DFT results

[DD-PBE0 on HSE06 geometries] Si, Sb_Si-v_Si associate, charge 0, spin 1/2, about Cs symmetry, nucleus: Si with 3 Si at 2.34 to 2.35 Å and 1 Sb at 2.59 Å, 6.02 Å from the atom with the most spin (remark: the ground state is unsure): net spin within the atom's Voronoi cell = 0.038 electrons